crystal  symmetry  case  method  result
Co$_4$PdCu  P-6  uniaxial [11-20] strain of -0.8%  SevenNet-l3i5 (machine-learned potential)  energy difference ΔE with respect to the unstrained lattice 0.362 meV per atom; uniaxial stress (+ tensile, − compressive) -1.206 GPa
η2-AlCu  -  +2.25% (001) biaxial strain, out-of-plane dimension fixed  PET-OMat-S (machine-learned potential)  energy difference ΔE with respect to the unstrained lattice 10.72 meV per atom; mean in-plane stress (negative in compression) 5.138 GPa